Q: What does HSE give for InGaAl5Sb7 [R3m]?
A: The computed energy gap is 0.99 eV.

Q: What does HSE12 give for RbSrSb [P63/mmc] (on the lattice of KSrSb)?
A: The computed smallest valence-to-conduction band gap at the same k-point is 1.524 eV.